Computed values

periclase (magnesium oxide), complex of a substitutional sodium impurity at the magnesium site and a substitutional boron impurity at the magnesium site, charge +1, spin 1/2, about C1 symmetry, nucleus: Na with 6 O at 2.20 to 2.28 Å, part of the defect, 2.27 Å from the atom with the most spin by HSE06 → e²qQ/h for ²³Na -2.90 MHz, quadrupole asymmetry parameter 0.24, integrated spin magnetization in the atom's Voronoi volume 0.003 electrons, p-orbital spin population in the atom's PAW sphere 0.001 electrons